We ran PBEsol on In2GaP3 (Imm2) (uniaxial strain ∥ [001]: -0.8%) and found that its lowest optical phonon at the zone centre (negative if imaginary) is 67.31 cm⁻¹.
When Ir4CdAlB4 (C2/m) is calculated with PET-MAD-S 1.6 (machine-learned potential), the lowest optical phonon at the zone centre (negative if imaginary) is 88.23 cm⁻¹.
When CoCu (Cmme) is calculated with PET-OMat-S (machine-learned potential), the lowest optical phonon at the zone centre (negative if imaginary) is -96.52 cm⁻¹.
We ran PET-MAD-S 1.6 (machine-learned potential) on Cd5S2Se2Te (I4mm) and found that its lowest optical phonon at the zone centre (negative if imaginary) is 29.90 cm⁻¹.